[r²SCAN] cubic GaAs (gallium(III) arsenide) [F-43m, no. 216], [111] compression with full transverse and shear relaxation (remark: past the first instability in r2SCAN): min. Ga-As distance at max. stress (neighbors defined at zero strain) = 2.33 angstrom, maximum Ga–As bond length at peak stress (bonds as defined in the unstrained crystal) = 2.47 angstrom